When the reaction GaCl2* + H* → GaCl* + HCl(g) (elimination from an adsorbed fragment; the group's Cl leaves with the other site's H) at two bonded surface atoms (In-H and N-GaCl2) on otherwise clean (10-10)-oriented InN surface (1.61 nm² cell) is calculated with r2SCAN+rVV10 (remark: the saddle covers only part of the step; the surface rearranged as it relaxed), the R(Cl-H) in the transition-state geometry, new bond is 4.03 Å, the transition-state interatomic distance of the Ga–Cl bond broken in the reaction is 2.30 Å, the transition-state interatomic distance of the In–H bond broken in the reaction is 1.89 Å and the lower-bound estimate of the transition structure's imaginary frequency is 106 cm-1.
When the reaction SiH2Cl* + H* → SiH2* + HCl(g) (elimination from an adsorbed fragment; the group's Cl leaves with the other site's H, and its Si atom bonds to that site) at an atom of a step's edge and a top atom bonded to it (Si-SiH2Cl and C-H) on otherwise H-covered 4H-SiC(000-1) with bilayer steps (2.62 nm² cell) is calculated with r2SCAN+rVV10, the R(Cl-H) in the transition-state geometry, new bond is 1.92 Å, the R(Si-C) in the transition-state geometry, new bond is 2.01 Å, the transition-state interatomic distance of the Si–Cl bond broken in the reaction is 2.92 Å, the transition-state interatomic distance of the C–H bond broken in the reaction is 1.17 Å and the lower-bound estimate of the transition structure's imaginary frequency is 80 cm-1.
When the reaction Cl* + H* → HCl(g) (recombinative desorption) at two top atoms that face each other across a trough (Ga-Cl and Sb-H) on otherwise clean (110)-oriented GaSb surface (1.58 nm² cell) is calculated with r2SCAN+rVV10, the R(Cl-H) in the transition-state geometry, new bond is 1.58 Å, the transition-state interatomic distance of the Sb–H bond broken in the reaction is 2.02 Å, the transition-state interatomic distance of the Ga–Cl bond broken in the reaction is 2.50 Å and the lower-bound estimate of the transition structure's imaginary frequency is 418 cm-1.